beta-Y2Si2O7 [C2/m], (110) surface, 16.1 Å film by LDA (remark: doubtful: it includes the strain energy of another functional's geometry) => surface formation energy 1.37 J m-2
2H-WSe2, substitutional Bi on the Se site (Bi_Se), 1 in 16 by r²SCAN (remark: doubtful: the moment doesn't fit the electron count, so bands are partly filled on this k-mesh) => total spin moment per cell 0.864 μB, largest atomic spin magnetic moment 0.121 μB